DFT results

According to PBE0-D3(BJ)//ωB97X-D3(BJ), gaseous VCl3(NEt2)⁻ (triplet, anion of: trichloro(diethylamido)vanadium) (remark: the singlet is spin-contaminated, so the true gap is probably about twice this) has a singlet energy relative to the triplet (without ZPE) of 0.53 eV. At the HSE06 on r2SCAN geometries level, an In atom (with a share of the trapped electrons; neighbours O at 2.08, 2.16, 2.24 and 2.35 Å; nearest metal Ga at 2.70 Å; 2.13 Å from the defect) at an O vacancy with one H 3.8 Å away (charge -1; as H on metal; the missing O was bonded to 3 Ga; the metals nearest to the vacant site are Ga at 1.4 Å, In at 2.1 Å, Zn at 2.4 Å, Ga at 3.3 Å and Ga at 3.4 Å) in amorphous phase of In-Ga-Zn-O with 1:3:2 cation stoichiometry (remark: such values missed their lab check, which had only other elements; a learned potential made the glass; metals trap two of the electrons, and in HSE06 such forms are almost never as stable as charge +1) shows a ¹¹⁵In NQCC (C_Q) of -277 MHz and a quadrupole asymmetry parameter η of 0.32. At the LAK on r2SCAN geometries level, a Ga atom (bonded to 4 O; 3.06 Å from the defect) at an O vacancy with one H 3.4 Å away (charge -1; as H on metal; the missing O was bonded to 2 Ga and 2 Zn; the metals nearest to the vacant site are Zn at 1.3 Å, Zn at 1.6 Å, Ga at 2.3 Å, In at 2.8 Å and Ga at 3.2 Å) in non-crystalline InGaZnO4 formed by cooling at 3 kelvin per picosecond (remark: such values missed their lab check; a learned potential made the glass; it may ionize in a larger cell; metals trap two of the electrons, and in HSE06 such forms are almost never as stable as charge +1; the sign means little, as η is near 1) shows a C_Q (e²qQ/h) of ⁷¹Ga of -6.5 MHz. According to rev-vdW-DF2, an ordered monolayer of the phosphonic acid C12H24F3O3P (R-PO(OH)2 → RPO3H* + ½ H2, R = 12,12,12-trifluorododecyl) on bare Al(111) substrate (Γ = 4.15 molecules nm⁻², 2/cell) (remark: this kind of calculation missed its lab check; such changes were mostly too negative; a thicker slab binds a little more weakly) has a work function shift ΔΦ on coating of -0.28 eV. At the HSE06 level, the Ge–Ga complex (GeSi–GaSi) in α-quartz O2Si (space group No. 154) (charge 0, spin 1/2, about C1 symmetry, nucleus: Si with 4 O at 1.59 to 1.62 Å, 3.52 Å from the atom with the most spin) (remark: HSE06, which gave the structure, may spread the hole too far; the isotropic part lacks core polarization) shows an isotropic hyperfine interaction with the ²⁹Si nucleus of 0.83 MHz and a silicon-29 dipolar hyperfine coupling constant (A∥ − A_iso)/2 of -0.31 MHz. At the r2SCAN+rVV10 level, Pb adatom on a free-standing 1T-ZrS2 monolayer containing a single top-layer S vacancy (adsorbed from above) (remark: the spin state depends on the k-mesh) shows a Hirshfeld-partitioned spin magnetization on Pb of 0.01 Bohr magnetons and a net magnetic moment (spin) of 2 Bohr magnetons. At the r2SCAN+rVV10 level, the etch step (*Si)2(*SiH)Si• + CF3I(g) → (*Si)2(*SiH)SiI + CF3(g) (the dangling bond taking I from CF3I) on hydrogen-passivated Si(100)-2×1 surface with one hydrogen atom on each dimer atom (supercell cross-section 1.18 nm²) (remark: its k-points omit Γ, so the gap may be too wide) shows a theoretical thin-slab bandgap (before the etch step, surface states included) of 1.12 eV and a theoretical thin-slab band gap including surface states after the reaction step and removal of any gaseous product of 1.68 eV. According to optB88-vdW on rev-vdW-DF2 geometries, an ordered monolayer of the sulfonic acid C8H18O3S (R-SO3H → RSO3* + H*, R = octyl, H* on a surface anion) on clean rutile SnO2 (110) surface (remark: not checked against measurements; sensitive to the slab's thickness; a small difference, which magnifies errors) has a grafting energy per additional molecule between grafting densities of 2.33 and 3.11 nm⁻² (negative = favourable) of -2.7 eV. According to rev-vdW-DF2, trimethylindium (TMIn) adsorbed on a bare Nb(110) slab (coverage 0.81 × 10¹⁴ cm⁻², molecular state) (remark: the same calculation in r2SCAN+rVV10 missed its lab check; at best metastable, as a reacted form is lower in r2SCAN+rVV10) has a binding energy to the surface (negative if bound) of -1.93 eV. According to RPBE on r2SCAN geometries, vacancy-mediated migration of Au in tetragonal Al3Ru2 (space group No. 139) (from substitutional Au on the Al sublattice plus an Al vacancy, the most stable pair having Au on an Ru site) (remark: the same calculation in r2SCAN missed its lab check; an upper bound) has an activation energy of diffusion at a fixed vacancy concentration of 0.72 eV. According to r2SCAN+rVV10, interstitial Zn (Zn_{i}) in cubic Al4AsSb3 (space group No. 215) (alloy with an ordered atomic arrangement) (remark: the spin is unsure; a lower state may be missing) has a number of unpaired electrons (q = +2) of 0.0, a number of unpaired electrons (q = +1) of 1, a number of unpaired electrons (q = 0) of 0.0 and a local magnetic moment on the Zn atom in charge state +1, within its PAW sphere of 0.20 Bohr magnetons. At the PBEsol on HSE06 geometries level, Si-site Pd (PdSi) in 4H-CSi (space group No. 186) (4H polytype, charge +1, spin 1/2, on the hexagonal site of Si, about C3v symmetry, nucleus: C with 4 Si at 1.88 to 1.89 Å, 6.36 Å from the atom with the most spin, mean of 3 alike) shows a ¹³C Fermi contact term a of 8.39 MHz, a dipolar ¹³C hyperfine coupling constant T (A∥ = a_iso + 2T) of 1.40 MHz and a spin density integrated over the atom's Voronoi cell of 0.014 electrons.